## tiemannite (HgSe)
PET-MAD-S 1.6 (machine-learned potential) results
total energy with respect to the P63/mmc structure: -90.81 meV/atom

## ordered ScAs0.5Sb0.5 (P4/mmm, no. 123)
HSE03 results
remark: doubtful: it includes the strain energy of another functional's geometry
total energy with respect to the P63/mmc structure: 60.36 meV/atom

## InNi2 (Fd-3m, no. 227)
rSCAN results
remark: doubtful: it includes the strain energy of another functional's geometry
total energy with respect to the P63/mmc structure: 3.26 meV/atom

## δ-HfN
SOGGA11 results
remark: doubtful
total energy with respect to the P63/mmc structure: -48.90 meV/atom